When NH3 adsorbed on the Ru(10-15) surface at an ethylbenzene precoverage of 1.8 nm⁻² (1.69 nm² cell, PhEt: ethylbenzene) is calculated with r2SCAN+rVV10//rev-vdW-DF2 (remark: the same calculation in rev-vdW-DF2 missed its lab check on clean surfaces), the E_ads (negative if bound) is -1.03 eV.
When CH3CHCH2 on the (100) surface of rhodium is calculated with optB88-vdW//rev-vdW-DF2 (remark: the same calculation in rev-vdW-DF2 missed its lab check), the E_ads (negative if bound) is -1.41 eV and the energy of formation from CH4(g) and H2(g) is 1.39 eV.
We ran RPBE//rev-vdW-DF2 on MoO2Br2 adsorbed on B-precovered Mo(110) with 23.2 B atoms per nm² (1.12 nm² of surface per periodic cell) (remark: the same calculation in rev-vdW-DF2 missed its lab check on clean surfaces; a ligand has nearly left the adsorbed molecule) and found that its E_ads (negative if bound) is -0.44 eV.